At the RPBE//r2SCAN+rVV10 level, the removal of one surface atom as SiF4(g) on initially bare Si0.5Ge0.5(100), with buckled dimers (p(2×2)), after adsorbing 8.2 F per nm² (1.23 nm² cell) (remark: not checked against measurements; a rebuilt layer, which a real surface needn't reach; an upper bound; one random arrangement of the alloy) shows an energy of removal at the most favourable site found, using surface ligands where any are needed of 1.07 eV. According to PBE0-D3(BJ), the gas-phase reaction TaCl3(OH)2 → TaCl3(OH) + OH (remark: not checked against measurements) has a BDE at 298 K of 425.6 kJ mol⁻¹ and an entropy of reaction at 298 K and 1 bar of 166 J/(mol K). At the scalar-relativistic Hartree-Fock level, a single gas-phase pair of neutral Os and Bi atoms (head-on impact, CM-frame energies, lowest electronic state obtained) (remark: not checked against measurements; lacks spin-orbit coupling, which matters here) shows a classical turning point at 1 eV of 2.341 angstrom, a classical turning point at 3 eV of 2.138 angstrom, a classical turning point at 10 eV of 1.883 angstrom, a classical turning point at 30 eV of 1.628 angstrom and a classical turning point at 100 eV of 1.323 angstrom. At the scalar-relativistic MP2 level, a single gas-phase pair of neutral I and Au atoms (head-on impact, CM-frame energies, lowest electronic state obtained) (remark: not checked against measurements) shows a classical turning point at 1000 eV of 0.776 angstrom and a classical turning point at 3000 eV of 0.570 angstrom. At the RPBE//rev-vdW-DF2 level, Ru–acac bond cleavage on Ru(10-15) (Ru(acac)(CO)2* → Ru(CO)2* + acac*) (acac: acetylacetonate) (remark: the barrier may be far too high, as the path may not begin at the reactant's lowest pose; DFT didn't follow the whole path) shows an activation energy from the adsorbed reactant of 0.70 eV. According to DD-PBE0, O interstitial in amorphous In-Ga-Zn-O (In:Ga:Zn = 1:2:1) (at a site where it rests at charge 0 as a peroxide ion, with O bonded to In at 2.11 Å, Zn at 2.11 Å, and O bonded to Ga at 1.85 Å, In at 2.32 Å, Fermi level at the conduction band minimum, against ½O2) (remark: a learned potential made the glass; not checked against measurements, and a related check on crystals missed; a single hole may be bound too weakly; one site in one model) has an energy of formation for charge state -1 of -0.28 eV. At the LAK on r2SCAN geometries level, an O atom (bonded to 2 In and 1 Ga; 2.93 Å from the defect) at interstitial H (charge +1; as a hydroxyl; nearest metals Zn at 2.5 Å, Zn at 2.5 Å, In at 2.8 Å, In at 2.8 Å and Ga at 2.9 Å) in amorphous InGaZnO4 of low density (5.24 g/cm³) (remark: such values missed their lab check; a learned potential made the glass; includes a lasting rearrangement of the glass; the sign means little, as η is near 1) shows an oxygen-17 quadrupolar coupling C_Q of 4.08 MHz. At the ωB97M-V/C-PCM//B3LYP-D4 level, the aqueous cleavage of the Si-N bond of Si(NH2)(OH)2-NHSiH3 (a cluster model of silicon nitride) by water (3 further explicit waters, in pure water, associative path) (remark: this method missed its lab check; the change with temperature is unreliable; ωB97M-V's Si-N barriers are far below those from measured etch rates) shows a common logarithm of the transition-state theory (TST) rate per bond per second in pure water at 80 °C of 2.5 and a common logarithm of the transition-state theory (TST) rate per bond per second in pure water at 160 °C of 2.9. At the PBE0-D3(BJ)//ωB97X-D3(BJ) level, the gas-phase electron-impact dissociative ionization e + SF3Cl → SF3⁺ + Cl + 2e (remark: not checked against measurements) shows a reaction threshold energy from thermochemistry at 0 K of 10.79 eV. At the ωB97M-V/SMD//B3LYP-D4 level, the breaking of the germanium-hydrogen bond in Ge(SiH3)2(OH)-H (a molecular model of SiGe) by the F⁻ ion in water (plus 3 explicit H2O, etchant conc. 1 M, proceeding associatively) (remark: this method missed its lab check) shows a relative Gibbs energy of the pre-reactive complex (25 °C, separated reactants as zero) of 26.0 kJ mol⁻¹, a Gibbs free energy of the intermediate (adduct) relative to the separated reactants at 25 °C of 41.8 kJ mol⁻¹, a Gibbs free energy of TS2 (Ge–H cleavage and 2 H transfers) relative to the separated reactants at 25 °C of 145.1 kJ mol⁻¹ and a ΔG(separated reactants → product complex) at 25 °C of 26.6 kJ mol⁻¹. At the r2SCAN+rVV10 with HSE06 band edges level, Bi_In in zinc blende InP (remark: a further charge may be stable) shows a minimum stable charge q_min of 0.00 e. At the r2SCAN+rVV10 on rescaled rev-vdW-DF2 geometries level, Ta in place of one Al atom 2.3 Å below the Al-terminated θ-CuAl2(001) surface (remark: the same calculation in rev-vdW-DF2 missed its lab check on pure metals) shows a formation energy of substitutional Ta on the Al site (referenced to the elemental solids) of 0.53 eV and a ΔE_seg (this site minus the equivalent site at 4.7 Å depth) of 0.17 eV.